Computed values

Task: estimate the r2SCAN+rVV10 result for interstitial H near the interface of amorphous Al2O3 on SnO(001) (0.2 Å into SnO from interface 1, bonded to 1 O in charge state +1 and to 1 Sn in charge state -1) (remark: one site in one model; one charge is only metastable; the same calculation in HSE06 missed its lab check).
Answer: +1/0 CTL relative to the SnO VBM 1.39 eV, +1/-1 CTL relative to the SnO VBM 0.43 eV and 0/-1 CTL relative to the SnO VBM -0.54 eV